With r2SCAN meta-GGA, we obtain for a native N interstitial adjacent to Mn incorporated on the Ga sublattice in wurtzite GaN (charge -1, Cs symmetry, local vibrational mode: the highest of 3, mainly a stretch of N-N) a fractional contribution to the kinetic energy of the mode from one nitrogen atom located 1.43 Å from the defect nitrogen of 0.49, a kinetic energy distribution (KED) fraction for the N atom in the defect of 0.48 and an inclination to the c axis of the motion of the nitrogen atom in the defect of 84 degrees.